First-principles data

Within DFT (r2SCAN), Zr₆ZnIn₅ (Cmmm, #65) is found to have a calculated band gap of 0.00 eV.

Within hybrid DFT (HSE06), RbPO₃ (P2₁/c, #14) is found to have a calculated band gap of 7.14 eV.